1. A15 Ti3Au, Ta incorporated on the Au sublattice (Ta(Au)), on 1 of 8 sublattice sites: r²SCAN substitution energy 2.26 eV
2. HfIrIn (P-62m), (10-10) facet, 15.5 Å thick: HSE06 work function 4.23 eV
3. Mg4As3 (I-43d), Pb substituting for Mg, 1 in 16: r²SCAN substitution energy 1.45 eV
4. L12 MgPt3, neutral vacant Pt site (Vac(Pt)), 32-site supercell, μ_Pt at the Pt-rich limit: r²SCAN formation energy 1.82 eV
5. Cu2AlBSe4 (I-4), (100) facet, 8.1 Å thick: HSE06 (remark: doubtful: the cells may differ in a second way, such as a distortion that only some of them made, so their differences needn't come from the stated change) surface energy 0.78 J/m2
6. Zr3Al2O (P4132), (001) surface, 5.5 Å film: PBEsol (remark: doubtful: the gap is so narrow that the bands may be crossed or inverted) calculated band gap 0.02 eV
7. Cd4Hg2SeTe5 (P3m1), neutral vacant Te site (Vac(Te)) (site 1 of 5), 36-atom supercell, referenced to the pure elements: PET-MAD-S 1.6 (machine-learned potential) formation energy 1.55 eV
8. Cd2MnSbO6 (C2/m), Bi incorporated on the Cd sublattice (Bi(Cd)), on 1 of 8 sublattice sites: PBEsol+DMFT (remark: not the ground state) largest lasting moment of a d shell in the paramagnet 4.720 μB, largest instantaneous moment of a d shell 4.748 μB
9. Fe2CoNi3 (Cmmm), (010) surface, 10.4 Å film: PBEsol work function 4.82 eV
10. ZrSi2C3 (Pmm2), neutral vacant C site (Vac(C)) (site 4 of 4), calculated in a cell of 48 atoms: HISS calculated widest gap near the Fermi level 0.978 eV
11. Au6Ag5Ge (Immm), (001) facet, 18.3 Å thick: HSE06 calculated band gap 0.00 eV
12. CsAgCl2 (Cmcm), (001) facet, 8.3 Å thick: LDA (remark: doubtful: it includes the strain energy of another functional's geometry) surface energy 0.25 J/m2
13. Mo2O2ICl7 (P1): r2SCAN+rVV10 (remark: doubtful: the cell and its end members may not have kept one structure) energy of mixing from MoOCl4 and MoOI4 in the I4 structure 6.026 meV/atom
14. NaH2S2O4 (C2), As incorporated on the S sublattice (As(S)) (2-fold site), on 1 of 8 sublattice sites: PET-OMat-S (machine-learned potential) substitution energy 0.95 eV
15. MnAg3S4 (I-42m), (100) facet, 8.4 Å thick: PBEsol work function 5.46 eV
16. SrInP (P3m1), Tl substituting for In, 1 in 9: rVV10 (remark: doubtful: it includes the strain energy of another functional's geometry) substitution energy 0.25 eV